Simulation summary

Compound & Space group & experiment & Method & Result \\
\hline
lanthanum zirconate (La₂Zr₂O₇) & Fd3̄m, No. 227 & density 6.05 g/cm³ & DFT-r2SCAN & density ρ 6.01 g/cc; formation energy ΔE_cp relative to the most competing phases -56 meV atom⁻¹; crystal binding energy relative to isolated atoms 7.35 eV/atom \\
TiNb₄Mo₃ intermetallic & P4mm, No. 99 & - & DFT-r2SCAN & compression modulus 195 GPa \\
magnesium metavanadate (MgV₂O₆) & Pnma, No. 62 & - & DFT-r2SCAN & net magnetic moment μ 0.0 Bohr magnetons per atom \\
Na2Te2O7 & Imma & - & DFT-r2SCAN & net magnetic moment μ 0.0 Bohr magnetons per atom \\